Computed values

r2SCAN+rVV10 shifted to the HSE06 gap predicts that BaCa2Bi2 (P-3m1) has a n(0) of 2.91, a high-frequency relative permittivity of 8.48, a refractive index at 589 nm of 3.93, a long-wavelength Δn of 0.054, a Δn(589 nm) of 0.395 and a direct absorption onset at α = 1 μm⁻¹ of 1.74 eV.
r2SCAN shifted to the HSE06 gap gives NaLi2Rh3O6 (C2/m) a n(0) of 2.35, a high-frequency relative permittivity of 5.52, a refractive index at 589 nm of 2.46, a long-wavelength Δn of 0.309, a Δn(589 nm) of 0.359 and a constringence of 15.
r2SCAN shifted to the HSE06 gap predicts that ZnTiSb2O6 (Pm) has a n(0) of 2.15, a high-frequency relative permittivity of 4.64, a refractive index at 589 nm of 2.23, a long-wavelength Δn of 0.139, a Δn(589 nm) of 0.163 and a constringence of 21.
r2SCAN shifted to the HSE06 gap + spin-orbit coupling gives CaHAt2 (P-1, no. 2) a n(0) of 2.03, a high-frequency relative permittivity of 4.12, a refractive index at 589 nm of 2.12, a long-wavelength Δn of 0.055, a Δn(589 nm) of 0.070 and a constringence of 15.
r2SCAN shifted to the HSE06 gap predicts that Ti3Sb2(PO4)6 (R3, no. 146) has a n(0) of 1.87, a high-frequency relative permittivity of 3.48, a refractive index at 589 nm of 1.92, a long-wavelength Δn of 0.020, a Δn(589 nm) of 0.026 and a constringence of 22.
r2SCAN shifted to the HSE06 gap + spin-orbit coupling gives LiTl2PaSe4 (P2/m, no. 10) a n(0) of 2.80, a high-frequency relative permittivity of 7.82, a refractive index at 589 nm of 3.19, a long-wavelength Δn of 0.343, a Δn(589 nm) of 0.525 and a direct absorption onset at α = 1 μm⁻¹ of 2.08 eV.
r2SCAN shifted to the HSE06 gap predicts that tetragonal SrHfO3 (I4/mcm, no. 140) has a n(0) of 1.96, a high-frequency relative permittivity of 3.82, a refractive index at 589 nm of 1.99, a long-wavelength Δn of 0.020, a Δn(589 nm) of 0.021 and a constringence of 44.
r2SCAN+U shifted to the HSE06 gap gives Cs3SrMn2F9 (P-3m1, no. 164) a n(0) of 1.54, a high-frequency relative permittivity of 2.38, a refractive index at 589 nm of 1.55, a long-wavelength Δn of 0.000, a Δn(589 nm) of 0.000 and a constringence of 78.
r2SCAN shifted to the HSE06 gap gives GdP5 (P21/m, no. 11) a n(0) of 3.31, a high-frequency relative permittivity of 11.0, a refractive index at 589 nm of 3.74, a long-wavelength Δn of 0.149, a Δn(589 nm) of 0.382 and a direct absorption onset at α = 1 μm⁻¹ of 1.37 eV.
r2SCAN shifted to the HSE06 gap predicts that Zr2ON2 (P1, no. 1) has a n(0) of 2.57, a high-frequency relative permittivity of 6.59, a refractive index at 589 nm of 2.70, a long-wavelength Δn of 0.047, a Δn(589 nm) of 0.056 and a constringence of 15.
r2SCAN+rVV10 shifted to the HSE06 gap predicts that Rb8As2Se (Immm) has a n(0) of 2.36, a high-frequency relative permittivity of 5.58, a refractive index at 589 nm of 2.68, a long-wavelength Δn of 0.080, a Δn(589 nm) of 0.281 and a direct absorption onset at α = 1 μm⁻¹ of 1.14 eV.
r2SCAN shifted to the HSE06 gap predicts that Cs2NpF8 (I4/mmm, no. 139) has a n(0) of 1.48, a high-frequency relative permittivity of 2.20, a refractive index at 589 nm of 1.51, a long-wavelength Δn of 0.016, a Δn(589 nm) of 0.019 and a constringence of 32.
r2SCAN shifted to the HSE06 gap predicts that Li3Sm2DySe6 (C2/m, no. 12) has a n(0) of 2.48, a high-frequency relative permittivity of 6.17, a refractive index at 589 nm of 2.67, a long-wavelength Δn of 0.111, a Δn(589 nm) of 0.150 and a direct absorption onset at α = 1 μm⁻¹ of 3.32 eV.
r2SCAN shifted to the HSE06 gap gives RaZnOS (Cmcm, no. 63) a n(0) of 2.14, a high-frequency relative permittivity of 4.59, a refractive index at 589 nm of 2.21, a long-wavelength Δn of 0.147, a Δn(589 nm) of 0.176 and a constringence of 22.
r2SCAN+rVV10 shifted to the HSE06 gap predicts that C8H6CdClN3O3S (P21, no. 4) has a n(0) of 1.77, a high-frequency relative permittivity of 3.13, a refractive index at 589 nm of 1.80, a long-wavelength Δn of 0.181, a Δn(589 nm) of 0.205 and a constringence of 32.
r2SCAN+U+rVV10 shifted to the HSE06 gap predicts that Ag2MnCl4 (I-42m) has a n(0) of 1.81, a high-frequency relative permittivity of 3.29, a refractive index at 589 nm of 1.85, a long-wavelength Δn of 0.048, a Δn(589 nm) of 0.054 and a constringence of 30.
r2SCAN shifted to the HSE06 gap predicts that BaSr2WN4 (Pbca, no. 61) has a n(0) of 2.26, a high-frequency relative permittivity of 5.10, a refractive index at 589 nm of 2.37, a long-wavelength Δn of 0.045, a Δn(589 nm) of 0.052 and a constringence of 15.
r2SCAN+rVV10 shifted to the HSE06 gap predicts that BaCaSiS4 (P21/m, no. 11) has a n(0) of 2.17, a high-frequency relative permittivity of 4.72, a refractive index at 589 nm of 2.25, a long-wavelength Δn of 0.045, a Δn(589 nm) of 0.048 and a constringence of 22.
r2SCAN shifted to the HSE06 gap predicts that RaPa(PO4)2 (C2/c, no. 15) has a n(0) of 1.74, a high-frequency relative permittivity of 3.03, a refractive index at 589 nm of 1.76, a long-wavelength Δn of 0.027, a Δn(589 nm) of 0.029 and a constringence of 64.
r2SCAN+rVV10 shifted to the HSE06 gap predicts that ScPSe2S2 (P-1, no. 2) has a n(0) of 2.57, a high-frequency relative permittivity of 6.58, a refractive index at 589 nm of 2.80, a long-wavelength Δn of 0.249, a Δn(589 nm) of 0.353 and a direct absorption onset at α = 1 μm⁻¹ of 2.23 eV.
r2SCAN shifted to the HSE06 gap gives Ag2InGaS4 (I-4, no. 82) a n(0) of 2.44, a high-frequency relative permittivity of 5.98, a refractive index at 589 nm of 2.73, a long-wavelength Δn of 0.036, a Δn(589 nm) of 0.118 and a direct absorption onset at α = 1 μm⁻¹ of 1.95 eV.
r2SCAN+rVV10 shifted to the HSE06 gap predicts that Ca3PCl3 perovskite has a n(0) of 2.02, a high-frequency relative permittivity of 4.09, a refractive index at 589 nm of 2.15, a constringence of 7.6, a direct absorption onset at α = 1 μm⁻¹ of 2.75 eV and a calculated absorption onset relative to the band gap of 0.00 eV.
r2SCAN shifted to the HSE06 gap gives Li9CrN5 (P-1) a n(0) of 2.32, a high-frequency relative permittivity of 5.40, a refractive index at 589 nm of 2.60, a long-wavelength Δn of 0.027, a Δn(589 nm) of 0.062 and a direct absorption onset at α = 1 μm⁻¹ of 2.29 eV.
r2SCAN+rVV10 shifted to the HSE06 gap gives K2Y2TiS6 (C2/m, no. 12) a n(0) of 2.34, a high-frequency relative permittivity of 5.46, a refractive index at 589 nm of 2.60, a long-wavelength Δn of 0.229, a Δn(589 nm) of 0.395 and a direct absorption onset at α = 1 μm⁻¹ of 2.52 eV.